{"formula": "HfO2: monoclinic HfO2 with 2 N and 1 Si added, and 1 Hf and 1 O removed, structure b3cdc1", "xc": "r²SCAN", "energy relative to the starting structure [eV]": -1.18}